Simulation summary

a-Zr15.3Hf9Ti9O66.7; r2SCAN meta-GGA (remark: a learned potential made the glass); static relative permittivity: 22.4